When CrVB$_{4}$ in P6/mmm is calculated with r2SCAN, the shear modulus is 215 GPa and the Young's modulus is 503 GPa.